Calculated properties

At the DFT-PBEsol level, LaYCoNiSe6 in R3 shows a DOS within ~0.4 eV of EF of 0.589 states/eV per atom, a modulus of rigidity (Hill average) of 23.43 GPa, a Young's modulus E in the Hill approximation of 64.85 GPa, a frequency of the highest optical mode at Γ in the computed cell of 216.8 cm^-1, a mixing energy relative to La2CoNiSe6 and Y2CoNiSe6 in the R-3 structure of 9.971 meV per atom and a Voigt-Reuss-Hill Poisson ratio ν_VRH of 0.384.
At the hybrid DFT (HSE06) level, Ca2ZnNi2 in Immm ((100)-plane biaxial strain: +0.8%) shows a volume per atom of 19.6 A^3/atom.